DFT results

We ran PBEsol on the Ir-Cu-Al compound IrCu₂Al₃ (Cmmm, No. 65) and found that its density of electronic states g(E) within roughly 0.2 eV on either side of the Fermi level is 0.241 states/eV per atom, its polycrystalline shear modulus in the Voigt-Reuss-Hill approximation is 66.66 GPa, its modulus of elasticity (Hill average) is 176.7 GPa, its Drude ħω_p (rms average over x, y and z) is 5.341 eV, its ρ_0λ averaged over transport directions is 14.19 10⁻¹⁶ Ω m² and its polycrystalline Poisson's ratio ν (Hill average) is 0.325.